First-principles data

With r2SCAN, we obtain for interstitial hydrogen in amorphous indium gallium zinc oxide (In:Ga:Zn = 5:1:6) (remark: a learned potential made the glass; not checked against measurements; in r2SCAN it would probably ionise first at some sites) a standard deviation over sites of the lowest single-hop barrier (charge -1, H moves among the metals) of 0.37 eV.
With r2SCAN, we obtain for interstitial hydrogen in amorphous indium gallium zinc oxide (In:Ga:Zn = 1:2:1) (remark: a learned potential made the glass; not checked against measurements; in r2SCAN it would probably ionise first at some sites) a standard deviation over sites of the lowest single-hop barrier (charge -1, H moves among the metals) of 0.42 eV.
Calculations on interstitial H in amorphous In-Zn oxide (In:Zn = 2:1) with HSE06 (remark: a learned potential made the glass; not checked against measurements; only 9 of 32 sites gave a value; in r2SCAN it would probably ionise first at most sites; a larger cell would probably lower r2SCAN's barrier at most sites) yield a standard deviation over sites of the lowest single-hop barrier (charge -1, from H on metal to a hydroxyl) of 0.38 eV.
With HISS, we obtain for H_O in a-InZnO (In:Zn = 1:3) (remark: a learned potential made the glass; not checked against measurements; in r2SCAN it would probably ionise first at some sites) a standard deviation over sites of the lowest single-hop barrier (charge +1, from H on metal to a hydroxyl) of 0.30 eV.
With HSE06 (relaxed in HSE06), we obtain for H_i in low-density a-InGaZnO$_{4}$ (ρ = 4.75 g/cm³) (remark: a learned potential made the glass; not checked against measurements) a standard deviation over sites of the lowest single-hop barrier (charge +1, the proton moves to another O) of 0.27 eV.
Calculations on amorphous indium zinc oxide (In:Zn = 5:1 in atomic ratio) with interstitial hydrogen with HISS (remark: a learned potential made the glass; not checked against measurements; in r2SCAN it would probably ionise first at some sites; a larger cell would probably lower r2SCAN's barrier at some sites) yield a standard deviation over sites of the lowest single-hop barrier (charge -1, H moves among the metals) of 0.40 eV.
Calculations on two H trapped at one O vacancy in amorphous In–Ga–O with an In:Ga cation ratio of 1:1 with HSE06 (remark: a learned potential made the glass; not checked against measurements) yield a standard deviation over sites of the lowest single-hop barrier (charge 0, from two H on metals to one H on metal and a hydroxyl) of 0.14 eV and a standard deviation over sites of the lowest single-hop barrier (charge 0, H moves among the metals) of 0.58 eV.